Simulation summary

At the r2SCAN+U level, LiCrP2O7 (lithium chromium diphosphate) [P21] shows a specific heat at constant volume at 298 K of 0.740 J/(g K). According to r2SCAN, K2PbO3 (potassium metaplumbate) [Cmc21] has a specific heat at constant volume at 298 K of 0.393 J/(g K). According to r2SCAN, UOF4 [R3m] has a specific heat at constant volume at 298 K of 0.380 J/(g K). At the r2SCAN+rVV10 level, Br1 Cs2 N3 [P4/mbm] shows a specific heat at constant volume at 298 K of 0.315 J/(g K). At the r2SCAN level, As2 Mg2 O8 Sr1 [P-1] shows a specific heat at constant volume at 298 K of 0.569 J/(g K). At the r2SCAN+rVV10 level, LiAlP2S6 [C2/c] shows a specific heat at constant volume at 298 K of 0.720 J/(g K). At the r2SCAN+rVV10 level, F4 H3 N1 Zr1 [P-1] shows a specific heat at constant volume at 298 K of 0.760 J/(g K). At the r2SCAN level, barium calcium germanide (BaCaGe) [Pnma] shows a specific heat at constant volume at 298 K of 0.291 J/(g K). According to r2SCAN+rVV10, SrTeS3 [Pna21] has a specific heat at constant volume at 298 K of 0.374 J/(g K). At the r2SCAN+rVV10 level, magnesium mercury cadmium sulfide (MgHgCd2S4) [I-42m] shows a specific heat at constant volume at 298 K of 0.316 J/(g K). At the r2SCAN+rVV10 level, platinum tin fluoride (PtSnF6) [C2/m] shows a specific heat at constant volume at 298 K of 0.383 J/(g K). According to r2SCAN+U, monoclinic manganese(II) metavanadate has a specific heat at constant volume at 298 K of 0.651 J/(g K). According to r2SCAN, As2 Ba1 Cu2 O8 [P21/c] has a specific heat at constant volume at 298 K of 0.450 J/(g K). At the r2SCAN level, C6 Mg1 N6 Na4 S6 [P-31c] shows a specific heat at constant volume at 298 K of 0.938 J/(g K). According to r2SCAN+rVV10, ordered In0.875Ga0.125P [F-43m] has a specific heat at constant volume at 298 K of 0.320 J/(g K). At the r2SCAN level, strontium niobium nitride (Sr2NbN3) [C2/c] shows a specific heat at constant volume at 298 K of 0.391 J/(g K).